Simulation summary

Ho3Ni6Ga2 intermetallic in Im-3m by r2SCAN → mass per unit volume 9.64 g/cc, energy above the lowest-energy combination of other phases -19 meV atom⁻¹, N(EF) 0.61 per eV per atom
aluminum titanium oxide (AlTi6O3) in P63/mmc by r2SCAN → mass per unit volume 4.85 g/cc, energy above the lowest-energy combination of other phases 23 meV atom⁻¹, cohesive energy (E_coh) 5.86 eV/atom, N(EF) 0.25 per eV per atom
Y3HfSn8 intermetallic in P-1 by r2SCAN → mass per unit volume 7.63 g/cc, energy above the lowest-energy combination of other phases 15 meV atom⁻¹, cohesive energy (E_coh) 4.26 eV/atom, N(EF) 0.37 per eV per atom
CaMg4Zn intermetallic in P-6m2 by revTPSS → mass per unit volume 2.32 g/cc, N(EF) 0.54 per eV per atom
WMo2B2 in Pmmn by r2SCAN → mass per unit volume 11.54 g/cc, energy above the lowest-energy combination of other phases 25 meV atom⁻¹, cohesive energy (E_coh) 6.70 eV/atom, N(EF) 0.40 per eV per atom
C3GeTa4 in P63/mmc by r2SCAN → mass per unit volume 13.70 g/cc, cohesive energy (E_coh) 7.92 eV/atom, N(EF) 0.407 per eV per atom
magnesium molybdenum oxide (MgMo2O7) in P21/c by r2SCAN → mass per unit volume 3.44 g/cc, energy above the lowest-energy combination of other phases 6 meV atom⁻¹, cohesive energy (E_coh) 5.60 eV/atom
Pd2B in P-3m1 by r2SCAN → mass per unit volume 9.68 g/cc, cohesive energy (E_coh) 4.98 eV/atom, N(EF) 0.296 per eV per atom; vs experimental value: Pd2B (orthorhombic, Pnnm): density = 9.93 g/cm³ (theoretical density)
CsSb3Si27 in P-31m by r2SCAN → mass per unit volume 2.94 g/cc, energy above the lowest-energy combination of other phases 52 meV atom⁻¹, cohesive energy (E_coh) 4.33 eV/atom, N(EF) 0.16 per eV per atom
aluminum chromium sulfide (AlCrS3) in Cmc21 by r2SCAN+rVV10 → mass per unit volume 3.01 g/cc, energy above the lowest-energy combination of other phases 13 meV atom⁻¹, cohesive energy (E_coh) 4.49 eV/atom
O2Te in I41/a by PBEsol → mass per unit volume 5.91 g/cc, energy above the lowest-energy combination of other phases 34 meV atom⁻¹; vs experimental value: O2Te (paratellurite, P41212): density = 6.017 g/cm³ (calculated from X-ray cell)
pseudowollastonite-type BaGeO3 in C2/c by r2SCAN → mass per unit volume 4.68 g/cc, energy above the lowest-energy combination of other phases -32 meV atom⁻¹, cohesive energy (E_coh) 5.39 eV/atom; vs experimental value: BaGeO3 (hexagonal): density = 4.73 g/cm³
AgCu3O4 in P2/m by r2SCAN → mass per unit volume 6.42 g/cc, energy above the lowest-energy combination of other phases 25 meV atom⁻¹, cohesive energy (E_coh) 3.86 eV/atom, N(EF) 0.25 per eV per atom
Ba23BiS56Th7Y in Amm2 by r2SCAN+rVV10 → mass per unit volume 4.64 g/cc, energy above the lowest-energy combination of other phases 22 meV atom⁻¹, cohesive energy (E_coh) 5.07 eV/atom
Si7C7F in P-3m1 by r2SCAN+rVV10 → mass per unit volume 3.16 g/cc, energy above the lowest-energy combination of other phases 40 meV atom⁻¹, cohesive energy (E_coh) 6.44 eV/atom
As15CF79O in Cm by rev-vdW-DF2 → mass per unit volume 3.03 g/cc, energy above the lowest-energy combination of other phases 20 meV atom⁻¹